{"formula": "Ga2NbSbO8", "sg": "Cm, no. 8", "case": "Sn(Ga) (site 2 of 2), substituted fraction x = 1/8", "xc": "r2SCAN+rVV10", "substitution energy [eV]": 2.08}
{"formula": "fluorite-type AuIn2", "case": "(110) face, 7.1 Å thick film", "xc": "GGA-PBE", "density of states within about 0.2 eV of the Fermi energy [states/eV per atom]": 0.426}